Calculated properties

## Co0.733Rh0.267Al (Pm-3m), random alloy
DFT-r2SCAN results
average first-neighbour Co–Al interatomic distance: 2.48 Å
average first-neighbour Rh–Al interatomic distance: 2.53 Å

## Cu2SiSe0.312S2.688 (Cc), random alloy
DFT-r2SCAN results
average first-neighbour Cu–Se interatomic distance: 2.41 Å
average first-neighbour Cu–S interatomic distance: 2.29 Å
average first-neighbour Si–Se interatomic distance: 2.30 Å
average first-neighbour Si–S interatomic distance: 2.17 Å